Density: theory against experiment

CaMn2O4 marokite
- experiment: 4.64 g/cm³ (marokite, measured specific gravity)
- experiment: 4.63 g/cm³ (marokite, single crystal, X-ray density)
- calculated, r2SCAN+U: 4.64 g/cm³
- calculated, HSE06: 4.64 g/cm³
- calculated, r2SCAN+U+rVV10: 4.7 g/cm³
- calculated, r²SCAN: 4.68 g/cm³

arsenopyrite FeAsS
- experiment: 6.162 g/cm³ (arsenopyrite, X-ray density)
- experiment: 6.1 g/cm³ (arsenopyrite, 298 K)
- experiment: 6 g/cm³ (arsenopyrite, given as specific gravity)
- calculated, PBE: 6.24 g/cm³
- calculated, PBEsol: 6.491 g/cm³
- calculated, r2SCAN+rVV10: 6.39 g/cm³
- calculated, LDA: 6.604 g/cm³
- calculated, r²SCAN: 6.34 g/cm³

shandite Rh3Sn2S2 (R-3m)
- experiment: 8.243 g/cm³ (trigonal, X-ray density)
- calculated, r²SCAN: 8.14 g/cm³
- calculated, LDA: 8.55 g/cm³
- calculated, PBEsol: 8.347 g/cm³
- calculated, r2SCAN+rVV10: 8.25 g/cm³

Li3GaN2 (Ia-3)
- experiment: 3.35 g/cm³ (powder)
- calculated, HSE06: 3.63 g/cm³
- calculated, r²SCAN: 3.61 g/cm³

BaZnGeSe4 (Ama2)
- experiment: 4.897 g/cm³ (orthorhombic, from X-ray cell)
- calculated, r2SCAN+rVV10: 4.92 g/cm³
- calculated, r²SCAN: 4.78 g/cm³

CdGa2S4 (I-4)
- experiment: 4.03 g/cm³ (defect chalcopyrite)
- experiment: 3.94 g/cm³ (tetragonal chalcopyrite type, directly measured)
- experiment: 3.97 g/cm³ (defect chalcopyrite, 298 K)
- experiment: 4.032 g/cm³ (tetragonal chalcopyrite type, calculated from lattice parameters)
- calculated, LDA: 4.221 g/cm³
- calculated, HSE06+D3: 4.13 g/cm³

Rh5Ge3 (Pbam)
- experiment: 11.6 g/cm³ (orthorhombic, pycnometric)
- calculated, r²SCAN: 10.72 g/cm³

Zr3Si2 (P4/mbm)
- experiment: 5.86 g/cm³ (D5_a tetragonal)
- calculated, r²SCAN: 5.85 g/cm³
- calculated, LDA: 6.15 g/cm³
- calculated, PBEsol: 6.02 g/cm³
- calculated, revTPSS: 5.97 g/cm³
- calculated, PBE: 5.85 g/cm³